First-principles data

When the (101) surface plane of MnAu4 in I4/m, tetragonal (outermost layer Mn, subsurface Au) is calculated with r2SCAN, the work function φ is 3.96 eV.
We ran r2SCAN on the (0001) surface plane of MnNb4S8 in P63/mmc, hexagonal (outermost layer a half layer of Mn, subsurface 4 S) and found that its work function φ is 4.46 eV.
We ran r2SCAN on the (211) surface plane of Y3Au3Sb4 in I-43d, cubic (outermost layer Sb, subsurface Y) and found that its work function φ is 4.03 eV.
When the (112) surface of AgCu2SbTe4 in I-42m (ending in AgCu2Sb over 2 Te) is calculated with r²SCAN+rVV10, the work function φ is 4.42 eV.
When the (10-11) surface plane of Nb2O3F3 in R-3m, rhombohedral (outermost layer a half layer of OF2, subsurface Nb) is calculated with r2SCAN, the work function φ is 5.05 eV.
When the (101) surface plane of BaAgInGe2 in I-4m2, tetragonal (outermost layer Ba, subsurface In) is calculated with r2SCAN, the work function φ is 1.98 eV.
When the (001) surface plane of YMg5Rh6 in Cmmm, orthorhombic (outermost layer a half layer of YMg2, subsurface 3 Rh) is calculated with r2SCAN, the work function φ is 3.07 eV.
We ran r2SCAN on the (110) surface plane of Mg3W2Al18 in Fd-3m, cubic (outermost layer Mg2WAl4, subsurface 3 Al) and found that its work function φ is 4.20 eV.
When the (101) surface plane of Sr2Pt3AuSi4 in P-4m2, tetragonal (outermost layer a half layer of Sr, subsurface PtSi) is calculated with r2SCAN, the work function φ is 2.92 eV.
When the (110) surface of Ca2SnGe2 in P4/mbm (ending in Ge over Ca2Ge2) is calculated with r2SCAN, the work function φ is 4.20 eV.
We ran r2SCAN on the (001) surface plane of Y5PdAl4 in P4/mmm, tetragonal (outermost layer Al, subsurface Y, Al, Y, Al, Y and Al) and found that its work function φ is 3.97 eV.
We ran r2SCAN on the (100) surface of LuCoC in P42/mmc (ending in Lu2C over Co2C) and found that its work function φ is 3.54 eV.
When the (100) surface plane of filled skutterudite LaRu4As12 (outermost layer LaAs4, subsurface 4 As) is calculated with r2SCAN, the work function φ is 4.45 eV.
When the (112) surface plane of Sr2In3Bi3 in Pmmm, orthorhombic (outermost layer In, subsurface Sr2InBi3) is calculated with r²SCAN+rVV10, the work function φ is 3.54 eV.
When the (100) surface plane of Ti3Sb in Pm-3n, cubic (outermost layer Ti2Sb, subsurface Ti) is calculated with r2SCAN, the work function φ is 3.80 eV.
We ran r2SCAN on the (110) surface plane of Pd16S7 in I-43m, cubic (outermost layer a half layer of Pd, subsurface S) and found that its work function φ is 4.92 eV.